Computed values

Compound, Symmetry, Functional, Remark, Result
Cu2MnSe4Si, "Fmm2, no. 42", HSE06, -, mh* (harmonic average over directions) 0.389 m₀; highest spin magnetic moment among all atomic sites 4.462 Bohr magnetons
LaMgNS, "R3m, no. 160", WC, doubtful, mh* (harmonic average over directions) 0.953 m₀
O5Sr2W, "C2/c, no. 15", PBEsol, -, mh* (harmonic average over directions) 1.893 m₀; modulus of rigidity (Hill average) 53.83 GPa; polycrystalline Young's modulus (Hill) 131.8 GPa; Poisson's ratio (Hill) 0.224; longitudinal wave speed cL in a polycrystal 4.902 km s⁻¹; aggregate shear-wave velocity VS 2.923 km s⁻¹
AgSe2Y, "P3m1, no. 156", PBEsol, -, mh* (harmonic average over directions) 0.396 m₀; modulus of rigidity (Hill average) 15.53 GPa; polycrystalline Young's modulus (Hill) 43.05 GPa; elastic stiffness constant C11 96.60 GPa; elastic stiffness constant C12 48.44 GPa